Simulation summary

- Cu3O2Se (P-6m2), at 7.5 GPa: PBEsol unit-cell edge length a 3.402 Å, unit-cell edge length c 15.14 Å, ρ 6.600 g/cm^3, ⟨dNN⟩ 1.912 Å, shortest bond length from Se to its first coordination sphere 1.828 Å, longest Se bond length in the first coordination shell 1.828 Å
- rhombohedral PbSnAsBi (R3m): PBE unit-cell edge length a 4.977 Å, unit-cell edge length c 20.34 Å, ρ 6.963 g/cm^3, ⟨dNN⟩ 2.873 Å
- rhombohedral MgMnC2O6 (R-3): PBEsol net magnetic moment μ 0.50 μ_B/atom
- YCo5 (P6/mmm), -2.25% uniaxial strain along [0001], other dimensions held: PBEsol ⟨dNN⟩ 2.430 Å, shortest bond length from Y to its first coordination sphere 2.787 Å, longest Y bond length in the first coordination shell 3.074 Å
- GaBNP (P-6m2): rev-vdW-DF2 formation enthalpy 1.50 eV/atom
- rhombohedral manganese cobalt nickel antimonide Mn2CoNiSb2 (R3m), at p = 3 GPa: MACE-MPA-0 (machine-learned potential) average volume per atom 16.6 Å³/atom
- trigonal copper indium gallium oxide Cu2InGaO4 (P-3m1): PBE lowest q = 0 optical phonon frequency ν_opt (minus sign if imaginary) 44.01 cm-1
- tetragonal barium tin hafnium oxide BaSnHf2O6 (P4/mmm): PBEsol (remark: without LO-TO splitting) maximum zone-center phonon frequency (no LO-TO splitting) 771 cm-1